Calculated properties

Formula, Case, Theory, Remark, Result
"thermal ALD of MoSi2 on Mo/Si-terminated tetragonal MoSi2(110) from MoH2Cp2, then SiCl4, then H2", "doses: 10 Pa for 2 s then 100 Pa for 10 s then 100 Pa for 10 s, with 5 s purges", a mean-field microkinetic model on r2SCAN+rVV10//rev-vdW-DF2 (worse than guessing on published processes), "this model missed its lab check; the precursor already loosens a ligand as it lands; the model has no sink for the precursor's carbon, so any that stays limits growth; some by-products' volatility is assumed; no growth of MoSi2, with solid C favoured; that may be false, as this functional puts deposition too far uphill", net Mo growth per cycle (100 °C) 0.00 atoms/nm²; net Si growth per cycle (100 °C) 0.00 atoms/nm²; net Mo growth per cycle (200 °C) 0.00 atoms/nm²; net Si growth per cycle (200 °C) 0.00 atoms/nm²; net Mo growth per cycle (300 °C) 0.00 atoms/nm²; net Si growth per cycle (300 °C) 0.00 atoms/nm²
"thermal ALD of Mo on Mo(111) from MoO2Br2, then CH3OH", "doses: 10 Pa for 2 s then 100 Pa for 10 s, with 5 s purges", a mean-field microkinetic model on optB88-vdW//rev-vdW-DF2 (worse than guessing on published processes), "this model missed its lab check; a real surface may go on oxidising; no growth of Mo, with solid MoO2 favoured; that may be false, as this functional puts deposition too far uphill", net Mo growth per cycle (100 °C) 0.00 atoms/nm²; net Mo growth per cycle (200 °C) 0.052 atoms/nm²